Calculations on a Pb substitutional on Al (site 3 of 3) in Au8Al3 in R-3c (1 in every 12 substituted) with DFT (PBEsol) yield a density of states within about 0.4 eV of the Fermi energy of 0.211 states/eV per atom.
Calculations on neutral antisite Ge on the Au sublattice (site 2 of 3) in La2Au4AgGe3 in P-4m2 (30-atom supercell) with r2SCAN+rVV10+SOC yield a density of states within about 0.4 eV of the Fermi energy of 0.378 states/eV per atom.
With hybrid DFT (HSE06), we obtain for half-Heusler HfRuSb a density of states within about 0.4 eV of the Fermi energy of 0.879 states/eV per atom.
With optB88-vdW, we obtain for CaScIn6 in P4/mmm a density of states within about 0.4 eV of the Fermi energy of 0.502 states/eV per atom.